Calculated properties

| crystal | symmetry | method | remark | formation energy from the elements [eV/atom] | measured |
|---|---|---|---|---|---|
| stannite Ag2CdGeSe4 | - | DFT (r2SCAN) | - | -0.37 | - |
| ordered Ba2As0.5P0.5 | P4/mmm | GAM | - | -0.46 | - |
| Ba4Au2CuAgAs4 | Imm2 | DFT-PBEsol | - | -0.86 | - |
| Mo2Sn2PtS10 | P-3m1 | hybrid DFT (HSE06) | doubtful: it includes the strain energy of another functional's geometry | -0.40 | - |
| NaLiTe | Pnma | PET-OMat-S (machine-learned potential) | - | -1.01 | - |
| MnPd2 | C2/m | hybrid DFT (HSE06) | not the ground state | -0.61 | - |
| AuSnSb | P3m1 | RPA@r2SCAN | doubtful: it includes the strain energy of another functional's geometry | -0.02 | - |
| Li3PTe4 | I-43m | hybrid DFT (HSE06) | doubtful: it includes the strain energy of another functional's geometry | -0.52 | - |
| MoAu | Pmmn | hybrid DFT (HSE06) | doubtful: it includes the strain energy of another functional's geometry | 0.27 | - |
| PbBi2SnO6 | R3 | MACE-MPA-0+D3(BJ) (machine-learned potential) | - | -1.50 | - |
| Rb3Ag2AuCl6 | C2/m | BEEF-vdW | - | -1.32 | - |
| AgCuAl2S4 | I-42m | DFT-PBEsol | - | -0.77 | - |
| MoRu3RhAl3 | Amm2 | rSCAN | doubtful: it includes the strain energy of another functional's geometry | -0.65 | - |
| HgCN2 | P2_1/c | r2SCAN+rVV10 | - | 0.40 | HgCN2 (phase not stated): formation enthalpy 276 kJ/mol (298 K) |
| BePb2S3 | Immm | MACE-MPA-0 (machine-learned potential) | - | -0.35 | - |
| CrAuSe4 | P2/m | SevenNet-0 (machine-learned potential) | - | -0.26 | - |